Calculated properties

Compound, Symmetry, Case, Method, Remark, Result
cubic W, "Im-3m, no. 229", "rhodium replacing tungsten at the pure screw (1/2)⟨111⟩ dislocation, Burgers vector 1/2⟨111⟩, line along ⟨111⟩, one defect per 8.2 Å of line", RPBE on PBEsol geometries, the same calculation in r2SCAN missed its lab check, binding energy to the dislocation (positive if they attract) 1.06 eV
"aqueous conversion of [In(C2H4NO2)2(H2O)2]⁺ (octahedral, singlet, ligand bound by 2 amine N and 2 carboxyl O) to [In(C2H4NO2)2(H2O)3]⁺ (capped octahedral, singlet, ligand bound by 2 amine N and 2 carboxyl O)", -, "balanced by liquid water; ligand, in any protonation state: glycinate", LC-ωPBE-D3(BJ)/SMD//B3LYP-D4 with no outer waters, not checked against measurements, standard Gibbs energy change at 25 °C 26.2 kJ/mol
gaseous iPr-amd, -, "name: the neutral radical of the N,N'-diisopropylacetamidinato ligand", ωB97M-V without VV10//ωB97X-D3(BJ), -, dipole moment 1.79 D
amorphous phase of In-Ga-Zn-O with 5:1:3 cation stoichiometry, -, "Zn atom (bonded to 4 O; 3.73 Å from the defect) at an O vacancy holding two H (charge +2; as one H on metal and a hydroxyl; the missing O was bonded to 3 In and 1 Zn; nearest metals In at 2.0 Å, In at 2.5 Å, In at 2.6 Å, Zn at 2.6 Å and In at 3.6 Å)", r²SCAN, "not checked against measurements; a learned potential made the glass; without the cell's charged background, about 0.2 eV higher per unit of positive charge; with the core hole its sign may differ", initial-state Zn 1s binding-energy shift (relative to its element's mean in the defect-free film) -0.07 eV; initial-state Zn 1s binding-energy shift (relative to the same atom without the defect) 0.11 eV
the reaction cyclo[CH2CH2CH2CH2CH]* → cyclo[CH2CH2CH2CHCH]* + H* on Si-terminated Mo3Si(110), -, -, harmonic transition-state theory on RPBE//rev-vdW-DF2, -, "log10 of the forward rate constant in s⁻¹ (200 °C) 1.4; log10 of the forward rate constant in s⁻¹ (300 °C) 3.4; log10 of the forward rate constant in s⁻¹ (400 °C) 4.8; log10 of the backward rate constant in s⁻¹ (300 °C, per site at unit coverages) 10.2"
polar o-phase (Pca21) HfO2 (111) film with 5 layers of metal ions and vacuum on both sides, -, "polar axis c, with 3 NH3 taken up on each face per 45 Å² cell", r2SCAN+rVV10, not checked against measurements, spacing between cation layers 1 and 2 (counted from the polarization's positive face) 2.875 Å; spacing between cation layers 2 and 3 (counted from the polarization's positive face) 2.967 Å; spacing between cation layers 3 and 4 (counted from the polarization's positive face) 2.958 Å; spacing between cation layers 4 and 5 (counted from the polarization's positive face) 2.937 Å
SiH3(OH) adsorbed on α-cristobalite SiO2(101) with 4.9 single silanols per nm², -, "coverage 0.61 per nm², intact", rev-vdW-DF2//r2SCAN+rVV10, the same calculation in r2SCAN+rVV10 missed its lab check, adsorption energy (negative if bound) -0.69 eV
"wurtzite AlN doped with B (16.7% of all cation sites), with the dopants filling adjacent c-planes in sequence", -, "stress-free, Al40B8N48 cell, single domain", r²SCAN, not checked against measurements, elastic constant C11 374 GPa; elastic constant C12 124 GPa; elastic constant C13 110 GPa; elastic constant C33 398 GPa; elastic constant C44 120 GPa
polar orthorhombic (Pca21) ZrO2 with uncompensated vacancies on 3.12% of the O sites, -, "(001) film at 0% biaxial strain, Zr32O62 cell", r2SCAN+rVV10, -, mean Born effective charge of Zr 5.29 e; mean Born effective charge of O -2.73 e
"hydroxylated α-Al2O3 substrate, (0001) face, bridging OH site density 15.3 nm⁻²", -, "reaction O-H* + O-AlCl2* → (O)2AlCl* + HCl (later ligand exchange; following O-H* + AlCl3 → O-AlCl2* + HCl; the grafted Al is bonded to one O and two OH of the surface), 1.37 nm² cell", r2SCAN+rVV10, -, zero-point correction to the reaction energy (to the separated products) -0.15 eV
the reaction MoOF* → MoO* + F* on Mo(111), -, -, RPBE//rev-vdW-DF2, -, activation barrier from the adsorbed reactant 0.15 eV
reaction of adsorbed HI with adsorbed O to give adsorbed OH and adsorbed I on the (110) surface of NiAl terminated by both Al and Ni, -, -, optB88-vdW//rev-vdW-DF2, not checked against measurements, reaction energy (each species adsorbed separately) -1.05 eV
N(CH3)2 overlayer on IrAl(110) with both Al and Ir exposed, -, 1.02 nm² cell, rev-vdW-DF2, not checked against measurements, "mean formation energy per adsorbate (1.0 per nm², against CH4(g), NH3(g) and H2(g)) 1.36 eV; mean formation energy per adsorbate (2.0 per nm², against CH4(g), NH3(g) and H2(g)) 1.32 eV; mean formation energy per adsorbate (2.9 per nm², against CH4(g), NH3(g) and H2(g)) 1.33 eV; mean formation energy per adsorbate (3.9 per nm², against CH4(g), NH3(g) and H2(g)) 1.32 eV; mean formation energy per adsorbate (4.9 per nm², against CH4(g), NH3(g) and H2(g)) 1.74 eV; mean formation energy per adsorbate (5.9 per nm², against CH4(g), NH3(g) and H2(g)) 2.06 eV"
TaSi2, P6222, interstitial Ta, RPBE, the same calculation in r2SCAN missed its lab check on diffusion in compounds; a lower path may exist, "migration barrier (in the basal plane) 0.69 eV; activation energy of diffusion, formation plus migration (in the basal plane, stoichiometric crystal at 300 °C) 7.30 eV; migration barrier (along c) 0.75 eV; activation energy of diffusion, formation plus migration (along c, stoichiometric crystal at 300 °C) 7.36 eV"
cubic Ni3Al, "Pm-3m, no. 221", one Cl atom captured by the Ni monovacancy, r2SCAN+rVV10 on rescaled r2SCAN geometries, "not checked against measurements; run without spin, though r2SCAN would give the crystal moments; the small cell strains the interstitial, raising its energy", log10 of the vacancies per host atom needed to trap half of the Cl (100 °C) -50.0; log10 of the vacancies per host atom needed to trap half of the Cl (400 °C) -27.8; log10 of the vacancies per host atom needed to trap half of the Cl (800 °C) -17.6
Si, -, "Li in an interstitial position neighboring a lattice vacancy, charge +1, spin 1, about Cs symmetry, nucleus: Si with 3 Si at 2.32 to 2.36 Å and 1 Li at 2.54 Å, 4.26 Å from the atom with the most spin", r2SCAN on HSE06 geometries, -, net spin on the atom (in its Voronoi cell) 0.322 electrons